DFT results

[HSE06] In2ZrCl6 [C2/m], (001) surface, 22.9 Å film (remark: doubtful: the cell may not be fully relaxed): theoretical band gap = 3.35 eV
[r²SCAN+D4] orthorhombic Zn3Cd4Te7 [Imm2, no. 44], neutral missing cadmium atom (site 3 of 4), 28-atom cell, from the pure elements (remark: doubtful: it includes the strain energy of another functional's geometry): defect formation energy = 2.89 eV
[MACE-MPA-0 (machine-learned potential)] trigonal GeSi5C5Sn [P3, no. 143], arsenic-for-carbon substitution (site 2 of 3), 1 in 30: substitution energy = 0.71 eV
[HISS] Cu2SiSe3 [Cmc21]: theoretical smallest direct gap = 2.323 eV, hole mass (harmonic mean over directions) = 0.636 m_e
[DD-r²SCANH] monoclinic SnGa2Mg3O8 [Cm, no. 8]: theoretical widest gap near the Fermi level = 5.644 eV, theoretical gap between filled and empty levels = 5.644 eV
[PBEsol+DMFT] hexagonal Cu2Co3Y [P6/mmm, no. 191], neutral missing yttrium atom, 36-atom cell: largest lasting moment of a d shell in the paramagnet = 1.037 μB, largest instantaneous moment of a d shell = 1.657 μB
[HSE06] rhombohedral PtBi2NiO6 [R3, no. 146], neutral missing oxygen atom (3-fold site), 30-atom cell, from the pure elements: defect formation energy = 2.35 eV
[PBEsol] orthorhombic VTiZr3N5 [Imm2, no. 44], (010)-oriented surface, 8.9 Å film (remark: not the ground state; doubtful): net moment = 0.02 μB/atom
[PET-OMAD-S (machine-learned potential)] monoclinic Sc4BBrCl4 [C2/m, no. 12] (remark: without LO-TO splitting): top optical phonon = 561 cm-1
[HSE06] CdZn3S3Te [Cm], (010) surface, 9.9 Å film: surface energy = 0.16 J/m2
[r²SCAN+SOC] cubic SnTa [P2_13, no. 198], (001)-oriented surface, 8.1 Å film: theoretical band gap = 0.00 eV
[HSE06] Sr5CaO6 [C2/m]: theoretical smallest direct gap = 4.950 eV